Calculated properties

formula & system & theory & remark & coverage-induced change in adsorption energy from the clean surface (positive if weaker) [eV] \\
\hline
Si$_{3}$H$_{8}$ adsorbed on Si-terminated NbSi$_{2}$(10-12) precovered with 9.1 Cl per nm² & periodic surface cell of 1.53 square nanometres & rev-vdW-DF2 & this method missed its lab check on clean surfaces; the surface itself rearranges; an adsorbed state may be short-lived; it may split as it lands; the layer has a lower arrangement that the search missed; the search may have missed a lower arrangement of the layer; may include a further rebuilding of the surface; it binds differently on the clean surface & 1.02 \\
SiH$_{3}$CH$_{3}$ adsorbed on Si-terminated Mo$_{3}$Si(110) precovered with 7.4 Br per nm² & periodic surface cell of 1.35 square nanometres & r2SCAN+rVV10//rev-vdW-DF2 & the same calculation in rev-vdW-DF2 missed its lab check on clean surfaces; it binds differently on the clean surface & 1.30 \\
SiH$_{2}$Cl$_{2}$ on Cl-precovered (5.7 nm⁻²) Ni-terminated δ-Ni$_{2}$Si(100), b<a<c & periodic surface cell of 1.05 square nanometres & RPBE//rev-vdW-DF2 & the same calculation in rev-vdW-DF2 missed its lab check on clean surfaces; the layer rearranges into a higher form than its reference, and a lower one may exist; it may split as it lands & 0.94 \\
SiH$_{3}$N(CH$_{3}$)$_{2}$ adsorbed on Si-terminated CoSi$_{2}$(111) precovered with 5.4 Co per nm² & periodic surface cell of 1.12 square nanometres & optB88-vdW//rev-vdW-DF2 & the same calculation in rev-vdW-DF2 missed its lab check on clean surfaces; an adsorbed state may be short-lived; it may split as it lands; it binds differently on the clean surface & -1.81 \\